Calculated properties

At the r²SCAN level, a (11-21)-oriented surface of Ru3LaB2 in P6/mmm (a half layer of Ru termination above LaRu2B2) shows a surface energy per unit area of 1.91 J m-2.
According to r2SCAN with HSE06 band edges, C on O's site in SrCu2O4 in I41/a (in equilibrium with the phases into which the crystal would decompose) (remark: further charges may be stable) has an E_f(q = +1, EF = E_VBM) of 4.78 eV.
According to HSE06, a (010)-oriented surface of Ga2InAs3 in Cc (InGaAs termination above As, from the bulk band edges) has an ionization potential (IP) of 5.22 eV.
According to r2SCAN+rVV10, a neutral C vacancy in C22H24N4NiO8 in P-1 (site 2i at 0.24 0.18 0.36, C-rich) has a total moment difference (final − initial) of 0.0 μ_B.
At the r2SCAN with HSE06 band edges level, Zr on Lu's site in scheelite LuNbO4 in I41/a (remark: further charges may be stable) shows a photoluminescence linewidth at 300 K for recombination of a valence-band hole with the defect in charge state 0 of 0.63 eV.
According to r²SCAN, a (103)-oriented surface of Sr-122 in I4/mmm (Fe termination above As) has a surface energy per unit area of 0.71 J m-2.
At the r2SCAN with HSE06 band edges level, an oxygen interstitial in ε-silver vanadium oxide (remark: further charges may be stable) shows a charge-state transition level (+1/0) referenced to the VBM of 1.02 eV, a charge-state transition level (+1/0) under the CBM of 0.87 eV, a charge-state transition level (0/−2) referenced to the VBM of 1.76 eV and a charge-state transition level (0/−2) under the CBM of 0.13 eV.
According to r²SCAN, a (01-12)-oriented surface of Mg2B in R3m (a half layer of Mg termination above Mg and, on the other side, a half layer of Mg termination above B) has a γ_avg of 1.14 J m-2 and a mean tensile surface stress averaged over in-plane directions of 1.0 N/m.
According to r2SCAN with HSE06 band edges, a selenium-on-sulfur antisite in Ca3SeS2 in P-3m1 (growth conditions giving the lowest defect formation energy) has a midgap formation energy of 0.08 eV.
At the r2SCAN+rVV10 with HSE06 band edges level, a zirconium-for-bismuth substitution in SnBiBS4 in P21 shows a number of unpaired electrons in the +1 charge state of 0.00, a number of unpaired electrons in the 0 charge state of 1, a number of unpaired electrons in the -2 charge state of 1 and a number of unpaired electrons in the -3 charge state of 0.00.
According to r2SCAN with HSE06 band edges, a zirconium-on-germanium antisite in ZrK2Ge2O7 in C2/c has an emission FWHM at 300 K for electron capture in charge state +1 of 0.73 eV.
According to HSE06, LaPuO2I2 in P4mm has a calculated Eg (monolayer) of 2.97 eV.
At the r²SCAN level, ScAgZn10 in Pmmm shows a shortest Zn–Zn bond length of 2.43 Å, a nearest-neighbour bond length d(Ag–Zn) of 2.81 Å and a nearest-neighbour bond length d(Sc–Zn) of 3.00 Å.
At the r²SCAN level, a defect pair of a phosphorus-for-silicon substitution and a chlorine-for-carbon substitution in 4H-silicon carbide shows a binding energy of the complex ((Cl(C)-P(Si))[+3] from Cl(C)[+2] + P(Si)[+1], > 0 is attractive) of -0.36 eV, a binding energy of the complex ((Cl(C)-P(Si))[+2] from Cl(C)[+1] + P(Si)[+1], > 0 is attractive) of 0.96 eV, a binding energy of the complex ((Cl(C)-P(Si))[+1] from Cl(C)[0] + P(Si)[+1], > 0 is attractive) of 1.22 eV and a binding energy of the complex ((Cl(C)-P(Si))[0] from Cl(C)[−1] + P(Si)[+1], > 0 is attractive) of 1.49 eV.
According to r2SCAN with HSE06 band edges, a fluorine-for-selenium substitution in B3 beryllium selenide has a number of unpaired electrons in the +1 charge state of 0.00, a number of unpaired electrons in the 0 charge state of 1 and a number of unpaired electrons in the -1 charge state of 0.00.
According to r²SCAN, a (101)-oriented surface of tetragonal zinc diphosphide (Zn (out of ZnP) termination above P (out of ZnP) and P) has a calculated surface band gap of 0.89 eV.
According to r²SCAN, the (112) surface of TiFePt2 in I4/mmm (ending in TiFePt2 over TiFePt2) has a surface energy per unit area of 2.03 J m-2.
According to r2SCAN with HSE06 band edges, a sulfur-site vacancy in ordered ZnSe0.5S0.5 in R3m (remark: further charges may be stable) has a zero-phonon line energy E_ZPL for capture of a hole by the defect with charge +1 of 1.70 eV, a structural relaxation energy after a defect of charge +1 captures a hole of 1.18 eV, a mean phonon energy of the q → q + 1 hole-capture transition with q = +1 of 15 meV, a lower-bound estimate of the Huang–Rhys parameter S for hole trapping in charge state +1 of 80.9 and a classical activation energy for non-radiative capture of a hole by the defect with charge +1 of 0.06 eV.
According to HSE06, C4H4CuN3O3 in Pnma has a calculated Eg (monolayer) of 2.36 eV.
At the r2SCAN+rVV10 level, a small hole polaron in C8H6Cl2O4 in Pnma shows a self-trapping energy EST of 0.10 eV, an energy level above the valence band maximum of 0.39 eV and a structural distortion energy ΔE_dist of 0.29 eV.
According to r2SCAN with HSE06 band edges, F on S's site in La4Si2O7S3 in I41/amd (site 4a at 0 0.75 0.12, in the growth that favours it most) (remark: further charges may be stable) has a midgap formation energy of -0.34 eV.
According to r²SCAN, a (111)-oriented surface of Rh5Sr8 in Pm-3m (a half layer of Rh termination above 4 Sr) has a WF of 2.39 eV.
According to r2SCAN with HSE06 band edges, Li on Ca's site in rhombohedral Ca3SiO5 in R3m (site 9b at 0.18 0.82 0.55) (remark: further charges may be stable; The perfect crystal gains by a distortion that a defect or a carrier set off in another calculation, so it is probably unstable at 0 K, and these numbers are for the undistorted form) has an emission FWHM at 300 K for electron capture in charge state 0 of 0.69 eV.
At the HSE06 level, F on N's site next to interstitial F in wurtzite GaN in P63mc (remark: F_i can rearrange into a lower defect) shows a binding energy of the complex ((F(N)-F(i))[+1] from F(N)[+2] + F(i)[−1], > 0 is attractive) of 2.83 eV.